First-principles data

formula  space group  theory  Gd spin magnetic moment ms [μ_B]
GdSi  Pnma, No. 62  optB86b-vdW  7.03
GdIn3  Pm-3m  B3LYP  7.18